Computed values

HSE06 hybrid DFT run on C interstitial at SiO2/4H-SiC interfaces on the two polar faces, 4.2 Å into the 4H-SiC from interface 1, the Si face, (0001), of 4H-SiC against SiO2, bonded to 1 C + 2 Si at charge +2, bonded to 1 C + 3 Si at charge -2 (remark: one site in one model; shallow levels aren't counted; a lower state of another sort isn't counted; its depth differs with its charge) finished: thermodynamically stable charge state with EF at the 4H-SiC valence band maximum = 2 e, equilibrium charge state at EF = EC in 4H-SiC = -1 e